r2SCAN predicts that the Ta_Cu + O_i defect complex in copper (Cu) (Fm-3m, cubic) (108-site supercell, 4.13 Å apart, sharing 1 host neighbour, O beside 6 Cu) has a minimum O-Cu distance of 1.93 Å.